Simulation summary

| crystal | space group | theory | remark | mean density of states in a window of roughly ±0.4 eV centred on EF [states/eV per atom] |
|---|---|---|---|---|
| Ca₅Ga₂Al | #69 | DFT-HSE06 | - | 0.548 |
| SrMg₃Hf₂Zr₂Sb₈ | #12 | DFT-PBEsol | doubtful | 0.378 |